Simulation summary

## Li10ZnP4S16 (P1)
r²SCAN shifted to the HSE06 gap results
long-wavelength refractive index: 2.08
ion-clamped dielectric constant: 4.32
optical constant n at 589 nm: 2.15
Δn (long-wavelength limit): 0.019
refractive-index anisotropy at 589 nm: 0.022
ν_d: 22

## Br2 P1 Sb1 Sr4 (P2/m, #10)
r²SCAN+rVV10 shifted to the HSE06 gap results
long-wavelength refractive index: 2.36
ion-clamped dielectric constant: 5.57
optical constant n at 589 nm: 2.78
Δn (long-wavelength limit): 0.048
refractive-index anisotropy at 589 nm: 0.289
absorption threshold for vertical transitions at α = 1 μm⁻¹: 1.68 eV

## Al1 O8 Re1 W1 (P3m1, #156)
r²SCAN+rVV10 shifted to the HSE06 gap results
long-wavelength refractive index: 1.93
ion-clamped dielectric constant: 3.71
optical constant n at 589 nm: 1.97
Δn (long-wavelength limit): 0.060
refractive-index anisotropy at 589 nm: 0.065
ν_d: 30

## Ga1 Li1 O8 Se2 (C2/m, #12)
r²SCAN shifted to the HSE06 gap results
long-wavelength refractive index: 1.77
ion-clamped dielectric constant: 3.15
optical constant n at 589 nm: 1.80
Δn (long-wavelength limit): 0.036
refractive-index anisotropy at 589 nm: 0.037
ν_d: 47

## Ac1 Cd1 I1 O6 (P312, #149)
r²SCAN shifted to the HSE06 gap results
long-wavelength refractive index: 1.86
ion-clamped dielectric constant: 3.45
optical constant n at 589 nm: 1.89
Δn (long-wavelength limit): 0.028
refractive-index anisotropy at 589 nm: 0.029
ν_d: 42

## Ag1 Cl4 Mn1 (C2/c, #15)
r²SCAN+U+rVV10 shifted to the HSE06 gap results
long-wavelength refractive index: 2.32
ion-clamped dielectric constant: 5.37
optical constant n at 589 nm: 1.21
Δn (long-wavelength limit): 0.338
refractive-index anisotropy at 589 nm: 0.626
absorption threshold for vertical transitions at α = 1 μm⁻¹: 1.44 eV

## F2 Fr3 I1 (Immm, #71)
r²SCAN+rVV10 shifted to the HSE06 gap results
long-wavelength refractive index: 1.68
ion-clamped dielectric constant: 2.81
optical constant n at 589 nm: 1.70
Δn (long-wavelength limit): 0.017
refractive-index anisotropy at 589 nm: 0.020
ν_d: 35

## Li2 Mg2 O11 Si4 (P-1, #2)
r²SCAN shifted to the HSE06 gap results
long-wavelength refractive index: 1.59
ion-clamped dielectric constant: 2.53
optical constant n at 589 nm: 1.60
Δn (long-wavelength limit): 0.013
refractive-index anisotropy at 589 nm: 0.013
ν_d: 80

## Tl3Sc(AsO4)2 (P-3m1)
r²SCAN shifted to the HSE06 gap results
long-wavelength refractive index: 2.04
ion-clamped dielectric constant: 4.18
optical constant n at 589 nm: 2.11
Δn (long-wavelength limit): 0.019
refractive-index anisotropy at 589 nm: 0.023
ν_d: 24

## C12H24N3O12Sm (R3, #146)
r²SCAN+rVV10 shifted to the HSE06 gap results
long-wavelength refractive index: 1.62
ion-clamped dielectric constant: 2.61
optical constant n at 589 nm: 1.63
Δn (long-wavelength limit): 0.041
refractive-index anisotropy at 589 nm: 0.040
ν_d: 57

## caesium sulfate (Pnma, #62)
r²SCAN shifted to the HSE06 gap results
long-wavelength refractive index: 1.60
ion-clamped dielectric constant: 2.56
optical constant n at 589 nm: 1.61
Δn (long-wavelength limit): 0.001
refractive-index anisotropy at 589 nm: 0.001
ν_d: 73
experiment: refractive index 1.564 (at 589 nm)

## O4 Rb5 Sm1 (Pmmn, #59)
r²SCAN+rVV10 shifted to the HSE06 gap results
long-wavelength refractive index: 1.71
ion-clamped dielectric constant: 2.92
optical constant n at 589 nm: 1.75
Δn (long-wavelength limit): 0.024
refractive-index anisotropy at 589 nm: 0.028
ν_d: 24

## Au1 Ce2 O1 P2 (P-1, #2)
r²SCAN shifted to the HSE06 gap results
long-wavelength refractive index: 4.08
ion-clamped dielectric constant: 16.6
optical constant n at 589 nm: 3.95
Δn (long-wavelength limit): 0.750
refractive-index anisotropy at 589 nm: 0.591
absorption threshold for vertical transitions at α = 1 μm⁻¹: 0.64 eV

## Ba2 Ce1 F8 Na1 (I-4m2, #119)
r²SCAN+U shifted to the HSE06 gap results
long-wavelength refractive index: 1.47
ion-clamped dielectric constant: 2.15
optical constant n at 589 nm: 1.47
Δn (long-wavelength limit): 0.004
refractive-index anisotropy at 589 nm: 0.004
ν_d: 100

## Ga5 P3 S1 Te2 (Pmm2, #25)
r²SCAN shifted to the HSE06 gap results
long-wavelength refractive index: 2.95
ion-clamped dielectric constant: 8.72
optical constant n at 589 nm: 3.32
Δn (long-wavelength limit): 0.036
refractive-index anisotropy at 589 nm: 0.035
absorption threshold for vertical transitions at α = 1 μm⁻¹: 2.18 eV

## O3-nickel dioxide
r²SCAN+U+rVV10 shifted to the HSE06 gap results
long-wavelength refractive index: 2.81
ion-clamped dielectric constant: 7.91
optical constant n at 589 nm: 3.15
Δn (long-wavelength limit): 0.673
refractive-index anisotropy at 589 nm: 0.859
ν_d: 6.1

## Ag3 La1 S3 (R-3, #148)
r²SCAN shifted to the HSE06 gap results
long-wavelength refractive index: 2.58
ion-clamped dielectric constant: 6.64
optical constant n at 589 nm: 2.82
Δn (long-wavelength limit): 0.044
refractive-index anisotropy at 589 nm: 0.073
absorption threshold for vertical transitions at α = 1 μm⁻¹: 2.32 eV

## Cs1 Ge1 Se4 Sm1 (P212121, #19)
r²SCAN+rVV10 shifted to the HSE06 gap results
long-wavelength refractive index: 2.37
ion-clamped dielectric constant: 5.62
optical constant n at 589 nm: 2.53
Δn (long-wavelength limit): 0.117
refractive-index anisotropy at 589 nm: 0.172
absorption threshold for vertical transitions at α = 1 μm⁻¹: 2.75 eV

## Li4 S8 Sb1 Sc3 (R-3m, #166)
r²SCAN shifted to the HSE06 gap results
long-wavelength refractive index: 2.66
ion-clamped dielectric constant: 7.05
optical constant n at 589 nm: 2.92
Δn (long-wavelength limit): 0.250
refractive-index anisotropy at 589 nm: 0.406
absorption threshold for vertical transitions at α = 1 μm⁻¹: 2.78 eV

## In2MoO4(TeO3)2 (P21/c)
r²SCAN+rVV10 shifted to the HSE06 gap results
long-wavelength refractive index: 2.17
ion-clamped dielectric constant: 4.69
optical constant n at 589 nm: 2.24
Δn (long-wavelength limit): 0.150
refractive-index anisotropy at 589 nm: 0.178
ν_d: 21

## C12H10Cl2N2O6 (P-1, #2)
r²SCAN+rVV10 shifted to the HSE06 gap results
long-wavelength refractive index: 1.80
ion-clamped dielectric constant: 3.25
optical constant n at 589 nm: 1.85
Δn (long-wavelength limit): 0.429
refractive-index anisotropy at 589 nm: 0.482
ν_d: 22

## Rb2Sr2WO6 (C2/m)
r²SCAN shifted to the HSE06 gap results
long-wavelength refractive index: 1.82
ion-clamped dielectric constant: 3.32
optical constant n at 589 nm: 1.86
Δn (long-wavelength limit): 0.053
refractive-index anisotropy at 589 nm: 0.057
ν_d: 28

## Cu3 Mn4 O12 Zn1 (Im-3, #204)
r²SCAN+U shifted to the HSE06 gap results
long-wavelength refractive index: 2.82
ion-clamped dielectric constant: 7.96
optical constant n at 589 nm: 3.28
absorption threshold for vertical transitions at α = 1 μm⁻¹: 2.06 eV
calculated onset–gap separation (E_onset − E_gap): 0.72 eV
absorption threshold for vertical transitions at α = 10 μm⁻¹: 2.71 eV

## Ba2Ta6O15(TeO3)2 (C2/m)
r²SCAN shifted to the HSE06 gap results
long-wavelength refractive index: 2.04
ion-clamped dielectric constant: 4.17
optical constant n at 589 nm: 2.09
Δn (long-wavelength limit): 0.084
refractive-index anisotropy at 589 nm: 0.094
ν_d: 29

## As1 Ca1 Cs1 S4 (P21/m, #11)
r²SCAN+rVV10 shifted to the HSE06 gap results
long-wavelength refractive index: 2.10
ion-clamped dielectric constant: 4.42
optical constant n at 589 nm: 2.18
Δn (long-wavelength limit): 0.064
refractive-index anisotropy at 589 nm: 0.083
ν_d: 17

## O8 Sr1 Ti4 (P-1, #2)
r²SCAN+U shifted to the HSE06 gap results
long-wavelength refractive index: 2.05
ion-clamped dielectric constant: 4.19
optical constant n at 589 nm: 2.13
Δn (long-wavelength limit): 0.395
refractive-index anisotropy at 589 nm: 0.652
absorption threshold for vertical transitions at α = 1 μm⁻¹: 1.72 eV

## I7 Ta3 Te1 (P63mc, #186)
r²SCAN+rVV10 shifted to the HSE06 gap results
long-wavelength refractive index: 2.87
ion-clamped dielectric constant: 8.25
optical constant n at 589 nm: 2.87
Δn (long-wavelength limit): 0.211
refractive-index anisotropy at 589 nm: 0.249
absorption threshold for vertical transitions at α = 1 μm⁻¹: 1.30 eV

## Li2CaUF8 (I-4)
r²SCAN+U shifted to the HSE06 gap results
long-wavelength refractive index: 1.51
ion-clamped dielectric constant: 2.28
optical constant n at 589 nm: 1.52
Δn (long-wavelength limit): 0.026
refractive-index anisotropy at 589 nm: 0.028
ν_d: 76

## FeNpBr6 (P-31m)
r²SCAN+U+rVV10 shifted to the HSE06 gap results
long-wavelength refractive index: 1.99
ion-clamped dielectric constant: 3.95
optical constant n at 589 nm: 2.07
Δn (long-wavelength limit): 0.156
refractive-index anisotropy at 589 nm: 0.203
ν_d: 14

## BiSb3S6 (P21/m)
r²SCAN+rVV10 shifted to the HSE06 gap results
long-wavelength refractive index: 3.39
ion-clamped dielectric constant: 11.5
optical constant n at 589 nm: 4.12
Δn (long-wavelength limit): 0.418
refractive-index anisotropy at 589 nm: 0.828
absorption threshold for vertical transitions at α = 1 μm⁻¹: 1.77 eV

## Bi4V2O11 (Cm)
r²SCAN shifted to the HSE06 gap results
long-wavelength refractive index: 2.25
ion-clamped dielectric constant: 5.04
optical constant n at 589 nm: 2.33
Δn (long-wavelength limit): 0.012
refractive-index anisotropy at 589 nm: 0.014
ν_d: 20
experiment: Bi2VO5.5 (alloy): refractive index 2.4 (film, at 532 nm)

## B1 Mn1 O3 (P-1, #2)
r²SCAN+U shifted to the HSE06 gap results
long-wavelength refractive index: 2.57
ion-clamped dielectric constant: 6.63
optical constant n at 589 nm: 1.97
Δn (long-wavelength limit): 0.322
refractive-index anisotropy at 589 nm: 1.214
absorption threshold for vertical transitions at α = 1 μm⁻¹: 1.30 eV